DFT results

compound; case; method; remark; result
amorphous Ga-Zn oxide (Ga:Zn = 2:1); "O atom (bonded to 3 Ga; 3.96 Å from the defect) at an O vacancy holding one H (charge +1; as H on metal; the missing O was bonded to 3 Ga; nearest metals Ga at 1.8 Å, Ga at 2.0 Å, Ga at 2.3 Å, Zn at 3.2 Å and Ga at 3.3 Å)"; r2SCAN; "not checked against measurements; a learned potential made the glass; without the cell's charged background, about 0.2 eV higher per unit of positive charge; with the core hole its sign may differ"; "initial-state O 1s binding-energy shift (relative to its element's mean in the defect-free film) 0.99 eV; initial-state O 1s binding-energy shift (relative to the same atom without the defect) 0.57 eV"
single N₂ molecule in an interstitial position in amorphous InGaZnO₄ cooled from the melt at 3 K/ps; site next to a void, relaxing at q = 0 to an N₂ molecule with no N–metal bonds, Fermi level at the CBM, referenced to gas-phase N₂; HSE06; "a learned potential made the glass; not checked against measurements; without dispersion; one site in one model"; formation energy (charge 0) 1.55 eV